First-principles data

crystal; system; theory; remark; adsorption-induced work function change [eV]; top harmonic vibrational frequency of the adsorbed species [cm-1]
adsorbed CH2CCHCCH on IrAl(110) (mixed Al/Ir termination, Al precoverage 11.7 nm⁻²); cell cross-section 1.02 nm^2; rev-vdW-DF2; "the surface itself rearranges; an adsorbed state may be short-lived"; -0.34; 3010
H2/Al-terminated Al3Ta(110) with an C precoverage of 10.0 nm⁻²; cell cross-section 1.4 nm^2; rev-vdW-DF2; "the surface itself rearranges; the layer rearranges into a lower form than its reference; may include a further rebuilding of the surface"; -0.02; 4271